Simulation summary

At the r²SCAN+rVV10 level, CsRb<sub>2</sub>VSe<sub>3</sub>S (Pnma) shows a shear modulus of 10 GPa and a Young's modulus of 27 GPa. Experimentally, SiC (6H, P63mc) has a band gap of 3.05 eV (298 K). According to r2SCAN, SiC (Pnnm) has a computed band gap of 2.72 eV. According to r2SCAN, NaBiS<sub>2</sub> (Fdd2) has a bulk modulus of 31 GPa. At the r2SCAN level, the (311) surface of LaPt4Hg (F-43m) shows a surface energy of 1.49 J/m2. According to r2SCAN, BiTa<sub>29</sub>N<sub>50</sub> (Amm2) has a net magnetic moment of 0.00 μB/atom. According to r2SCAN, Ca<sub>4</sub>Cu<sub>5</sub>Ag (C2/m) has a formation energy of -0.12 eV/atom. In the lab, ZnF2 (P42/mnm) shows a bulk modulus of 105.2 GPa (adiabatic). At the r²SCAN+rVV10 level, rutile ZnF<sub>2</sub> shows a bulk modulus of 120 GPa. According to OFR2, TiAg<sub>3</sub> (P6<sub>3</sub>/mmc) has a net magnetic moment of 0.00 μB/atom.